First-principles data

compound  symmetry  case  method  remark  top zone-centre optical mode [cm^-1]
trigonal InGaSb2  P3m1  at 0.5 GPa  PET-OMat-S (machine-learned potential)  without LO-TO splitting  193
CuPt-ordered GaAlAs2  -  under uniaxial strain of +1.5% in the [0001] direction  LDA  without LO-TO splitting  362